Computed values

As measured, ZnSiAs2 (I-42d) has a density of 4.7 g/cm³ (chalcopyrite). r2SCAN+D4 gives chalcopyrite zinc silicon arsenide [I$\bar{4}$2d, tetragonal] a calculated density of 4.76 g/cm^3 and an energy relative to the most stable decomposition products of -112 meV/atom.

r2SCAN+rVV10 predicts that SrRuH$_{8}$ [Pmmn, orthorhombic] has a calculated density of 3.65 g/cm^3 and a cohesion energy of 3.03 eV atom⁻¹.